Calculated properties

With r²SCAN, we obtain for BaInGe (No. 194) an electric field gradient V_zz at In of 1.85 ×10²¹ V/m², a η_Q(In) of 0.00, an absolute value of the nuclear quadrupole coupling constant of indium of 34.5 MHz, a highest zero-field quadrupole resonance frequency of the In nuclei of 5.76 MHz, an electric field gradient V_zz at Ge of -2.48 ×10²¹ V/m² and a η_Q(Ge) of 0.00.

Calculations on K2Nb3Cl9 (C2/m) with r2SCAN+rVV10 yield an electron effective mass along a direction 11° from [100] of 16 m₀, an electron effective mass along b of 21 m₀ and an electron effective mass at 11° from c* of 24 m₀.

With r2SCAN+rVV10, we obtain for RbInSn2Cl6 (No. 15) a NN Sn–Cl separation of 2.51 Å, a NN In–Cl separation of 2.89 Å and a NN Rb–Cl separation of 3.26 Å.

Calculations on Hf6IrTe2 (No. 189) with r²SCAN yield a Fermi-level DOS projected onto Hf 5d orbitals (per eV per Hf atom) of 0.65, a Fermi-level DOS projected onto Ir 5d orbitals (per eV per Ir atom) of 0.23, a Fermi-level DOS projected onto Te 5s orbitals (per eV per Te atom) of 0.012 and a Fermi-level DOS projected onto Te 5p orbitals (per eV per Te atom) of 0.040.

Calculations on Rb2LaScS4 (P2/m) with r2SCAN+rVV10 yield a ΔE_hull of 43 meV/atom, a crystal binding energy relative to isolated atoms of 4.87 eV atom⁻¹ and a crystallographic density D_x of 3.68 g cm⁻³.

Calculations on Hf3S4 (Cmmm) with r²SCAN yield an intensity reflection coefficient at 450 nm of 35 %, an intensity reflection coefficient at 550 nm of 63 %, an intensity reflection coefficient at 633 nm of 71 % and an intensity reflection coefficient at 650 nm of 72 %.

Calculations on Ce4PaO10 (No. 87) with HSE06 yield a theoretical minimum direct energy gap of 0.25 eV.

Calculations on SrLu2S4 (Pnma) with HSE06 yield a theoretical VBM–CBM gap of 2.71 eV.

With r2SCAN+U, we obtain for NaAc2MnO6 (No. 14) a Mn 3d electron count per atom (filled states) of 4.8, an occupied Mn 3d band center relative to the Fermi level of -3.47 eV, an Ac 6d electron count per atom (filled states) of 1.1, an occupied Ac 6d band center relative to the Fermi level of -2.24 eV, an Ac 5f electron count per atom (filled states) of 0.4 and an occupied Ac 5f band center relative to the Fermi level of -1.81 eV.

Calculations on Zr6RhPt (I4/mmm) with r²SCAN yield a theoretical VBM–CBM gap of 0.00 eV.

With r²SCAN, we obtain for Sc4SbAsTe2 (No. 10) a theoretical VBM–CBM gap of 0.00 eV.

With r²SCAN, we obtain for RbSn (No. 142) a bulk-to-shear modulus ratio of 1.63, a longitudinal speed of sound of 2.43 km s⁻¹, a S-wave velocity V_S of 1.41 km s⁻¹, a Debye velocity of 1.57 km s⁻¹, a T_Debye of 134 K and a minimum lattice thermal conductivity κ_min of 0.24 W/m·K.